We ran PBE+U on MoMnBiO6 (space group C2, no. 5) and found that its ΔHf is -1.9 eV/atom.
We ran DFT (PBE) on AlAu2Mn3 (space group Fd-3m, no. 227) and found that its ΔHf is 0.0 eV/atom.